First-principles data

Calculations on Ba2CuGe2O7 in P-421m with PBEsol yield an average volume per atom of 16.1 Å3/atom.
With r2SCAN, we obtain for ScRh2CoB in P4/mmm, #123 a net magnetic moment μ of 0.20 μ_B/atom.